DFT results

vdW-DF3-opt2 predicts that a hexagonal Hf3Ti3Ge2Si(10-10) slab in P-62m (12.1 Å thick film) (remark: doubtful: it includes the strain energy of another functional's geometry) has a surface energy of 2.4 J/m².
HSE gives an orthorhombic Ca2CdSbBi(100) slab in Cmc21 (9.3 Å thick film) (remark: doubtful: it includes the strain energy of another functional's geometry) a surface energy of 0.8 J/m².
rMS-RPBEl predicts that a tetragonal intermetallic WRh4Pt4(110) slab in I4/mmm (11.5 Å thick film) (remark: doubtful: it includes the strain energy of another functional's geometry) has a surface energy of 2.3 J/m².
r²SCAN predicts that the (110) face of tetragonal TiWN (titanium tungsten nitride) in I41md (8.9 Å thick film) has a surface energy of 3.1 J/m².
GGA-PBEsol gives the (001) face of tetragonal KTlCl4 (potassium thallium chloride) in I41/a (7.5 Å thick film) a surface energy of 0.1 J/m².
r²SCAN+SOC predicts that a tetragonal intermetallic BaSr8Ca4(100) slab in I4/m (7.4 Å thick film) (remark: doubtful: it includes the strain energy of another functional's geometry) has a surface energy of 0.4 J/m².
GGA-PBEsol gives an orthorhombic intermetallic LaPtGa2Al(100) slab in Imm2 (8.5 Å thick film) a surface energy of 1.4 J/m².
r²SCAN+SOC predicts that an orthorhombic intermetallic ScPtGaAl(110) slab in Cmc21 (11.5 Å thick film) has a surface energy of 1.9 J/m².
HSE predicts that the (110) surface of YbHg in Pm-3m (7.8 Å film) (remark: doubtful: it includes the strain energy of another functional's geometry) has a surface energy of 0.7 J/m².
GGA-PBEsol gives the (100) face of tetragonal dipalladium silicide (Pd2Si) in P4/nmm (5.6 Å thick film) a surface energy of 1.6 J/m².
LDA predicts that the (11-20) surface of ScAuSi in P-6m2 (8.4 Å film) (remark: doubtful: it includes the strain energy of another functional's geometry) has a surface energy of 1.8 J/m².
r²SCAN predicts that the (010) face of orthorhombic Sc2WBiO8 (scandium tungsten bismuth oxide) in Cmmm (10.3 Å thick film) has a surface energy of 0.7 J/m².
GGA-PBEsol gives the (110) surface of MnFe3Ni2 in P4mm (8.0 Å film) a surface energy of 2.3 J/m².
rev-vdW-DF2 gives a tetragonal intermetallic TiPd2Sn(100) slab in I4/mmm (8.5 Å thick film) (remark: doubtful: it includes the strain energy of another functional's geometry) a surface energy of 1.6 J/m².
r²SCAN+D3(BJ)+SOC gives a tetragonal intermetallic IrRh4Al5(110) slab in P4/mmm (8.4 Å thick film) (remark: doubtful: it includes the strain energy of another functional's geometry) a surface energy of 2.5 J/m².
HISS predicts that a RhPdO2 delafossite(10-10) slab (5.2 Å thick film) (remark: doubtful: it includes the strain energy of another functional's geometry) has a surface energy of 2.3 J/m².
r²SCAN+SOC predicts that a tetragonal intermetallic Ca2Ag(100) slab in I4/mmm (7.3 Å thick film) (remark: doubtful: it includes the strain energy of another functional's geometry) has a surface energy of 0.7 J/m².
r²SCAN gives the (101) surface of MnPd4Al5 in P4/mmm (11.8 Å film) (remark: doubtful) a surface energy of 1.9 J/m².
SCAN predicts that the (111) surface of Mg2C in Fm-3m (18.8 Å film) (remark: doubtful: it includes the strain energy of another functional's geometry) has a surface energy of 1.0 J/m².
MS1 gives the (100) surface of YPdAuAg in I-4m2 (4.2 Å film) (remark: doubtful: it includes the strain energy of another functional's geometry) a surface energy of 1.1 J/m².
HSE predicts that the (010) face of orthorhombic Ra2AuO3 (radium gold oxide) in Immm (8.9 Å thick film) (remark: doubtful: it includes the strain energy of another functional's geometry) has a surface energy of 0.2 J/m².
HSE gives the (100) surface of BaInP in Pnma (7.6 Å film) (remark: doubtful: it includes the strain energy of another functional's geometry) a surface energy of 0.8 J/m².
r²SCAN+rVV10 predicts that the (001) face of orthorhombic HfPtGe (hafnium platinum germanide) in Pnma (11.5 Å thick film) has a surface energy of 2.4 J/m².
r²SCAN gives a monoclinic Eu2CN2Cl2(100) slab in C2/m (9.4 Å thick film) a surface energy of 0.8 J/m².